We ran r2SCAN+rVV10 on Fm-3m Ag(111) on P63/m Si3N4(0001) and found that its shortest nearest-neighbour distance across the interface is 2.26 Å and its interface dipole potential step ΔV is -1.00 eV.
When the SiGe (Ge content 90.625%)/SiGe (Ge content 21.875%) heterojunction (substrate: Si0.75Ge0.25(001)) is calculated with HSE06 + spin-orbit coupling, the conduction band offset ΔEc (positive if lower in Si0.09375Ge0.90625) is -0.321 eV, the valence band offset ΔEv (positive if lower in Si0.78125Ge0.21875) is 0.710 eV, the computed band gap Eg of Si0.09375Ge0.90625 is 0.634 eV and the computed band gap Eg of Si0.78125Ge0.21875 is 1.02 eV.
We ran r2SCAN+rVV10 with HSE06 band edges on Li (100) on a Mg3Sb2 (10-11) substrate (remark: this method failed a lab check: a barrier's change between two metals on one substrate) and found that its electron barrier height is -0.0909 eV and its hole barrier height is 0.608 eV.
When Fm-3m NaCl(100) on Fm-3m GeTe(100) is calculated with r2SCAN+rVV10 with HSE06 band edges, the valence band offset ΔEv (positive if lower in GeTe) is -3.52 eV and the conduction band offset ΔEc (positive if lower in GeTe) is 2.89 eV.